CsCl-type RhAl(110)/8 F atoms per nm²/CsCl-type RhAl(110) junction, stacking from bottom to top, close-packed rows parallel / DFT-r2SCAN (remark: an idealized interface; a lower structure may exist) / net charge per unit area of the F from Bader analysis: -7.6 e/nm²
H loss from N(CH$_3$)$_2$* to give CH$_3$NCH$_2$* and H* on the Si-terminated (210) facet of TiSi (axis convention b < c < a) / harmonic transition-state theory on optB88-vdW//rev-vdW-DF2 (remark: the same calculation in rev-vdW-DF2 missed its lab check on barriers) / decadic logarithm of the forward rate coefficient in s⁻¹ at 200 °C: 3.2 / decadic logarithm of the forward rate coefficient in s⁻¹ at 300 °C: 4.9 / decadic logarithm of the forward rate coefficient in s⁻¹ at 400 °C: 6.1 / log10 k$_b$ (s⁻¹ per site, unit coverages) at 300 °C: 5.9
amorphous SiBCN with 8% H (modelled as Si28B24N54C8H10), reaction Si-C + H2 → Si-H + H-C of one molecule with one Si-C bond, at one 1.9 Å bond picked as typical, with the attacked Si bonded to 3 N and 1 C, and the leaving C to 2 B and 2 Si at angles of 99°, 107° and 119° to the bond / r²SCAN+rVV10 (remark: the glass is a bond-switching model; other bonds change too; this glass's gap and easiest reactions may be those of defects) / zero-point energy correction to the transition-state energy relative to the free gas and the empty glass: 0.17 eV
3C-SiC crystal (F-43m) with 3.0×10²¹ bismuth atoms per cubic centimeter incorporated on 6.25% of its silicon sites, neutral dopants on a regular lattice, r2SCAN cell of the dopant-free crystal, SOC off / HSE06 on r²SCAN geometries (remark: this method missed its lab check) / theoretical doped-minus-undoped band gap difference using the host-like band edges: -0.042 eV
FE Hf$_{0.5}$Zr$_{0.5}$O$_2$(111) (Pca2_1) between (111)-oriented aluminum plates with no voltage across them, thickness = 6 cation planes, ordered alloy configuration, misfit strain applied to the fcc Al electrodes, abrupt interfaces and a single domain assumed, polarization w.r.t. nonpolar cubic fluorite / RPBE on r²SCAN+rVV10 geometries (remark: the same calculation in HSE06 missed its lab check) / electron Schottky barrier height with polarization pointing away from the interface: 0.87 eV / φ$_{Bn}$ at the interface where P points from the film into the electrode: 0.95 eV / depth of the valence-band maximum below the electrode Fermi level (P away from the interface): 3.26 eV / depth of the valence-band maximum below the electrode Fermi level (P toward the interface): 3.18 eV
Si(100)-(2×1) slab fully H-capped at the dimers, one H per dimer atom, etch step H2O2(g) → H2O (near the surface, with no covalent bond to it) + O (on the site's own Si and its neighbour Ge), with the surface's Si-Ge (the named bond) parted (the first reaction of H2O2 near the Si-Ge dimer bond of (*Ge)2(*GeH)SiH; Ge in place of three of the site's Si neighbours), lateral cell area of 1.18 nm² / r²SCAN+rVV10 (remark: this method missed its lab check on barriers; another bond may react more easily) / intrinsic activation energy (relative to the adsorbed reactant): 0.68 eV / E$_{TS}$ − E$_{separated}$ reactants: 0.44 eV / reverse barrier: 5.17 eV / maximum energy climb along the reaction path, from any state to a later one: 0.68 eV
initially bare TiN(100), then modified (N replaced by O: 8.4 per nm²), recoil ejection of O from the surface, outward normal impulse on the oxygen atom, bound to the surface via 5 titanium neighbors and recessed 0.18 Å from the highest atom, 0.71 nm² simulation cell at 0 K / r²SCAN+rVV10 on r²SCAN geometries (remark: not checked against measurements) / energy cost of removing a neutral oxygen atom with all atomic positions fixed: 8.56 eV
indium zinc oxide (amorphous, 1 In per 5 Zn), O atom (bonded to 1 In and 3 Zn; 2.93 Å from the defect) at interstitial H (charge -1; as a hydroxyl; nearest metals Zn at 2.3 Å, Zn at 2.4 Å, Zn at 2.4 Å, Zn at 2.5 Å and In at 2.8 Å) / HSE06 on r²SCAN geometries (remark: such values missed their lab check; a learned potential made the glass; it may ionize in a larger cell; metals trap two of the electrons, and in HSE06 such forms are almost never as stable as charge +1) / ¹⁷O C_Q: -1.46 MHz
aqueous conversion of [NbO(OH)4(H2O)]⁻ (distorted octahedral, singlet) to [NbO2(OH)2]⁻ (tetrahedral, singlet), atom balance closed with H2O(liq) / r²SCAN-D4/SMD//B3LYP-D4 with no outer waters (remark: not checked against measurements) / standard Gibbs free energy change at 25 °C: 5.9 kJ/mol
zinc-blende SeZn (F$\bar{4}$3m, no. 216), $\mathrm{Ti_{i}}$ / r²SCAN with HSE06 band edges (remark: a lower state may be missing; less sure for a partly filled d or f shell; a charge may not be stable; an unsure finite-size correction; the host's gap may be too narrow) / (+4/+3) level relative to the valence band maximum: 0.17 eV / (+4/+3) level's depth below the conduction band minimum: 2.25 eV / (+3/+2) level relative to the valence band maximum: 0.25 eV / (+3/+2) level's depth below the conduction band minimum: 2.17 eV
the gas-phase dissociative ionization e⁻ + (CH2SiH3)2 → SiH3CHCH2SiH3⁺ + H + 2 e⁻, parent molecule: 1,4-disilabutane / CCSD(T)//ωB97X-D3(BJ) (remark: not checked against measurements) / 0 K thermochemical threshold energy: 11.00 eV
α-cristobalite SiO2(101) with 4.9 single silanols per nm², N atom (in C6H16MoN3; bonded to H and Mo; accepting an H bond from O) of the adsorbed product of the step O-Mo(NtBu)2(NMe2)* → O-Mo(NtBu)(NMe2)(NH)* + Me2C=CH2 (earlier: Mo(NtBu)2(NMe2)2 binds at O-H and loses NMe2 as HNMe2), coverage 0.61 per nm² / r²SCAN ΔSCF on r²SCAN+rVV10 geometries (remark: not checked against measurements; the product may have lower forms) / core-level N 1s binding-energy shift (relative to N bonded to C and Mo in gaseous Mo(NtBu)2(NMe2)2): 0.79 eV / initial-state part of the N 1s shift (relative to N bonded to C and Mo in gaseous Mo(NtBu)2(NMe2)2): 1.01 eV / final-state (screening) part of the N 1s shift (relative to N bonded to C and Mo in gaseous Mo(NtBu)2(NMe2)2): -0.22 eV
F adsorbed on clean InP(110), coverage 8.2 nm⁻², lateral cell area of 1.47 nm² / r²SCAN+rVV10 (remark: a rebuilt layer, which a real surface needn't reach) / mean net Bader charge before modification, lifted surface In atoms bonded to 2 added F atoms: 0.87 e / final mean Bader charge on lifted surface In with 2 bonds to added F: 0.83 e
4H-CSi, $\mathrm{Li_{C}}$, 4H phase, Li displaced from the quasi-cubic C site into an interstitial-vacancy-like geometry, -1 charge state, without phonon-electron scattering, isotropic average / r²SCAN + T-matrix and Boltzmann transport (remark: this method missed its lab check on dopants that give free carriers; the defect's scattering is probably a little low) / defect concentration for a 10% reduction in lattice thermal conductivity at 300 K: 4.9e+18 cm⁻³ / defect concentration for a 50% reduction in lattice thermal conductivity at 300 K: 8.2e+19 cm⁻³
Sc–Co pair (neutral atoms, isolated), lowest-energy spin-unrestricted solution found / scalar-relativistic r²SCAN / expectation value of the total spin-squared operator S² at r = 0.5 Å: 2.06 / expectation value of the total spin-squared operator S² at r = 0.6 Å: 0.00 / expectation value of the total spin-squared operator S² at r = 0.7 Å: 0.00 / expectation value of the total spin-squared operator S² at r = 0.8 Å: 0.00 / expectation value of the total spin-squared operator S² at r = 0.9 Å: 0.00 / expectation value of the total spin-squared operator S² at r = 1 Å: 0.00
clean Cu(111) surface, reaction Zr(NMe2)4 → Zr(NMe2)3* + NMe2* (Zr(NMe2)4 = tetrakis(dimethylamido)zirconium) at a full inhibitor layer of acetic acid (bound by AcOH → C2H3O2* + ½ H2; 6.7 per nm²), lateral cell area: 1.48 nm² / r²SCAN+rVV10 (remark: not checked against measurements; an unconfirmed saddle; the inhibitors move aside, over an unknown barrier) / energy of the transition state with respect to the separated reactants: 0.75 eV / E$_a$ from the adsorbed state: 1.34 eV / shift of the transition-state energy by the inhibitor, inhibited less uninhibited surface, each at its best site: 2.25 eV
the reaction CHNH* → CNH* + H* on Ni(111) / RPBE//rev-vdW-DF2 (remark: not checked against measurements) / reaction energy relative to isolated adsorbed species, without coadsorbate interactions: -0.30 eV
CHC adsorbed on Rh(111) precovered with 4.0 CO per nm², 1.01 nm² cell / rev-vdW-DF2 / net Bader charge of the adsorbate: -0.45 e / ΔΦ (after minus before adsorption): -0.26 eV / ω$_{max}$ of the adsorbate (harmonic): 3068 cm-1
amorphous oxide with a metal composition of In:Ga:Zn = 4:1:1, H atom (neighbours Zn at 1.91 Å (which has 4 O), In at 2.10 Å (5 O), In at 2.10 Å (5 O); nearest O at 2.58 and 2.66 Å) at an O vacancy holding one H (charge +1; as H on metal; the missing O was bonded to 3 In and 1 Zn; nearest metals Zn at 1.9 Å, In at 2.1 Å, In at 2.2 Å, In at 2.4 Å and In at 3.6 Å) / DFT-r2SCAN (remark: such values missed their lab check, which had only other elements; a learned potential made the glass) / C_Q (e²qQ/h) of ²H: -0.015 MHz / asymmetry parameter of the nuclear quadrupole interaction: 0.53
clean (10$\bar{1}$0)-oriented slab of wurtzite ZnO, etch step *OH + *OH → *O + H2O(g) (H2O forming from OH and a neighbouring OH; once the site has reacted with 2 HCl), lateral cell area of 1.34 nm² / transition-state theory on HSE06-D3(BJ)//r²SCAN+rVV10 (remark: not checked against measurements; the initial surface may have a lower form; the products lie above the transition state) / log10 of the first-order rate constant k (s⁻¹) for crossing the barrier at 25 °C: -18.4 / log10 of the first-order rate constant k (s⁻¹) for crossing the barrier at 250 °C: -4.7 / log10 of the first-order rate constant k (s⁻¹) for crossing the barrier at 600 °C: 2.5
Ne–Rh pair (neutral atoms, isolated), lowest-energy spin-unrestricted solution found / scalar-relativistic ωB97M-V (remark: unlike r2SCAN's) / difference between the numbers of majority- and minority-spin electrons at 2 Å: 1 / difference between the numbers of majority- and minority-spin electrons at 2.2 Å: 1 / difference between the numbers of majority- and minority-spin electrons at 2.4 Å: 1 / difference between the numbers of majority- and minority-spin electrons at 2.8 Å: 1
amorphous oxide with a metal composition of In:Ga:Zn = 2:2:1, O atom (bonded to 4 In at 2.07 to 2.32 Å), quenched sample no. 4, free of defects / DFT-r2SCAN (remark: such values missed their lab check; a learned potential made the glass) / ¹⁷O C_Q: 3.15 MHz / asymmetry parameter of the nuclear quadrupole interaction: 0.56
bare W(110), reaction [C5H14NSi]* + SiH(NMe2)3 → NMe2* + [C5H14NSi]SiH(NMe2)2* (SiH(NMe2)3 = tris(dimethylamino)silane) at a full inhibitor layer of (dimethylamino)trimethylsilane (bound by SiMe3(NMe2) → SiC5H14N* + ½ H2; 2.0 per nm²), 1.48 nm² cell / rev-vdW-DF2//r²SCAN+rVV10 (remark: not checked against measurements; from a constrained structure, not a true saddle) / energy of the transition state with respect to the separated reactants: 3.51 eV / E$_a$ from the adsorbed state: 4.08 eV
tetragonal InLu$_2$Ni$_2$ (P4/mbm, no. 127), r2SCAN-relaxed structure / r²SCAN+SOC / areal ballistic conductance for transport normal to the (001) plane: 0.490 ×10¹⁵ S/m² / areal ballistic conductance for transport normal to the (100) plane: 0.373 ×10¹⁵ S/m² / areal ballistic conductance for transport normal to the (110) plane: 0.395 ×10¹⁵ S/m² / areal ballistic conductance for transport normal to the (101) plane: 0.503 ×10¹⁵ S/m² / areal ballistic conductance for transport normal to the (111) plane: 0.509 ×10¹⁵ S/m²